Calculated properties

Formula  Space group  System  Functional  Remark  Result
AlCrF6(10-14) slab  No. 148  outermost layer 2 F, subsurface AlCrF2  r2SCAN+U  -  computed energy gap at the surface 2.73 eV
Sr2Zr7O16  R-3  Sr vacancy, in the growth that favours it most  r2SCAN with HSE06 band edges  further charges may be stable  defect formation energy of the +1 charge state for EF at the valence band edge 2.44 eV; defect formation energy of the 0 charge state for EF at the valence band edge 3.78 eV; defect formation energy of the -2 charge state for EF at the valence band edge 6.27 eV
Ag2GeS3  No. 36  Ag_i center, at the allowed chemical potentials that minimize its formation energy  r2SCAN with HSE06 band edges  -  defect formation energy of the +1 charge state for EF at the valence band edge -0.09 eV; defect formation energy of the -1 charge state for EF at the valence band edge 2.84 eV
fergusonite lanthanum niobate  No. 15  N_O center, Wyckoff position 8f (0.24, 0.47, 0.18)  r2SCAN with HSE06 band edges  -  zero-phonon line for electron capture in charge state 0 3.41 eV; reorganisation energy λ for electron capture by a centre of charge 0 1.10 eV; mean phonon energy Eph for capture of an electron by the 0 charge state 56 meV; lower-bound estimate of the Huang–Rhys parameter S for electron trapping in charge state 0 19.6; classical barrier for nonradiative electron capture in the 0 charge state 1.22 eV; emission maximum assuming radiative electron capture by a center of charge 0 2.31 eV
MgSiAsP  No. 24  V_As center, at the allowed chemical potentials that minimize its formation energy  r2SCAN with HSE06 band edges  -  defect formation energy of the +3 charge state for EF at the valence band edge 1.64 eV; defect formation energy of the +2 charge state for EF at the valence band edge 1.76 eV; defect formation energy of the +1 charge state for EF at the valence band edge 1.91 eV; defect formation energy of the 0 charge state for EF at the valence band edge 2.79 eV; defect formation energy of the -1 charge state for EF at the valence band edge 4.03 eV
V2O3(SeO3)2  No. 14  Vac_O center, 4e Wyckoff site, (x, y, z) = (0.06, 0.54, 0.84)  r2SCAN+rVV10 with HSE06 band edges  further charges may be stable  zero-phonon line for hole capture in charge state 0 1.94 eV; Franck–Condon shift for hole capture at charge 0 1.13 eV; average phonon energy ⟨ħω⟩ for hole trapping at a defect of charge 0 49 meV; classical hole capture barrier (q = 0) 0.15 eV; PL band maximum ħω_max for radiative capture of a VBM hole in charge state 0 0.81 eV; emission linewidth at room temperature for hole capture by the 0 charge state 0.65 eV
GaAs (gallium arsenide)  -  interstitial hydrogen (H_i) diffusion, q=+1  RPA+ on r2SCAN's orbitals  -  migration barrier in all three dimensions 0.71 eV
GeSeTe (Te fraction 0.25)  No. 62  randomly mixed alloy  HSE06  -  computed bandgap energy 1.18 eV
monoclinic hafnium oxide  -  Zr_Hf–Nb_Hf  r2SCAN  -  trap level Et − Ev (0/+1) 3.16 eV; trap level Et − Ev (−1/0) 3.74 eV
Sr2FeNbO6 (strontium iron niobate)  No. 225  (100)-oriented surface, outermost layer FeNbO4, subsurface Sr2O2, from the bulk band edges  r2SCAN+U  -  EA 3.64 eV
AgCu2NbSe4  No. 111  F_Se center  r2SCAN+rVV10 with HSE06 band edges  -  number of unpaired electrons (q = +1) 0.00; number of unpaired electrons (q = 0) 1; number of unpaired electrons (q = -1) 0.00
ScAl7N8  No. 8  V_N center, under growth conditions most conducive to the defect, on the 2a site at (0.76, 0, 0.65)  r2SCAN with HSE06 band edges  further charges may be stable  defect formation energy at mid-gap 1.19 eV
AlN (aluminum nitride)  -  V_N–Zr_Al  HSE06  -  μ_spin(q = +3) 1 Bohr magnetons; μ_spin(q = +2) 0 Bohr magnetons; μ_spin(q = +1) 1 Bohr magnetons; μ_spin(q = 0) 2 Bohr magnetons; μ_spin(q = -1) 1 Bohr magnetons; μ_spin(q = -2) 0 Bohr magnetons
BiIn2Se4  No. 126  Sb_Se center, at the allowed chemical potentials that minimize its formation energy  r2SCAN+rVV10 with HSE06 band edges  -  defect formation energy of the +3 charge state for EF at the valence band edge 0.00 eV; defect formation energy of the +2 charge state for EF at the valence band edge 0.36 eV; defect formation energy of the +1 charge state for EF at the valence band edge 0.74 eV; defect formation energy of the 0 charge state for EF at the valence band edge 1.15 eV; defect formation energy of the -1 charge state for EF at the valence band edge 1.93 eV
H-type lanthanum disilicate(001) slab  -  outermost layer O, subsurface O and LaO2, from the bulk band edges  HSE06  -  EA 0.09 eV
CaZnOS (calcium zinc oxysulfide)  No. 186  F_S center  r2SCAN with HSE06 band edges  further charges may be stable  zero-phonon line for hole capture in charge state -1 2.06 eV; Franck–Condon shift for hole capture at charge -1 1.25 eV; average phonon energy ⟨ħω⟩ for hole trapping at a defect of charge -1 29 meV; lower bound to the Huang-Rhys S factor for hole capture at a centre in charge state -1 43.1; classical hole capture barrier (q = -1) 0.13 eV; PL band maximum ħω_max for radiative capture of a VBM hole in charge state -1 0.81 eV
Ca2SiB2O7(201) slab  No. 113  outermost layer 2 O, subsurface O, from the bulk band edges  r2SCAN  -  EA 0.31 eV
Ba2LaNbO6  No. 12  N_O center, 8j position, fractional coordinates 0.04, 0.27, 0.32, at the defect's most favourable allowed chemical potentials  r2SCAN with HSE06 band edges  further charges may be stable  defect formation energy at mid-gap 1.82 eV
TiGeO4  No. 14  V_Ti center  r2SCAN with HSE06 band edges  -  photoluminescence linewidth at room temperature for recombination of a conduction-band electron with the defect in charge state -3 0.61 eV
2H-WS2  P63/mmc  C on S's site next to O on S's site  r2SCAN  -  lowest total energy found for defects 4.44 Å apart minus that of the nearest pair in the -2 charge state -0.08 eV; lowest total energy found for defects 4.74 Å apart minus that of the nearest pair in the -2 charge state -0.01 eV
rutile tin dioxide  No. 136  Ta_Sn–Sb_Sn  HSE06  -  μ_spin(q = +2) 0 Bohr magnetons
WRh3(10-11) slab  No. 194  outermost layer WRh, subsurface 2 Rh  r2SCAN  -  mean tensile surface stress (τ11 + τ22)/2 2.7 N/m
Tm2ZnS4(001) slab  No. 62  outermost layer Zn, subsurface half a layer of S, S and 4 Tm  r2SCAN  -  γ_surf 0.79 J/m²
Nb2VSe4(40-1) slab  No. 12  outermost layer Se, subsurface Nb  r2SCAN  -  work function φ 5.14 eV
BaSm2PtO5  No. 127  N_O center, 8k position, fractional coordinates 0.36, 0.86, 0.26, growth optimized for forming this defect  r2SCAN with HSE06 band edges  -  defect formation energy at mid-gap 2.91 eV
ZnRhF5  No. 15  Li_Zn center, at the allowed chemical potentials that minimize its formation energy  r2SCAN with HSE06 band edges  further charges may be stable  defect formation energy at mid-gap -0.29 eV
3C-silicon carbide  -  interstitial iron (Fe_i) diffusion, q=0, unpaired electrons: 2  HSE06  -  energy barrier for three-dimensional migration 2.65 eV
L12 Cu3Ag  -  dilute La impurity  r2SCAN  it replaces Ag; with a chemical potential of 0.0 eV for the replaced atom  enthalpy of solution from the pure element 1.10 eV
Co2Ga3  P-3m1  (0001) surface, ending in Ga over Co  r2SCAN  -  work function φ 4.73 eV
CdSnSbP  Cc  self-trapped hole  r2SCAN+rVV10  no self-trapped carrier was found  polaron self-trapping energy 0.00 eV
Bi3In5S12  No. 12  N_S center, Wyckoff site 4i, x = 0.19, y = 0, z = 0.35  r2SCAN with HSE06 band edges  further charges may be stable  photoluminescence linewidth at room temperature for recombination of a conduction-band electron with the defect in charge state 0 0.45 eV
2H-MoSe2  P63/mmc  Mo on Se's site  r2SCAN+rVV10 with HSE06 band edges  -  trap level Et − Ev (0/+1) 0.30 eV; trap depth Ec − Et (0/+1) 1.09 eV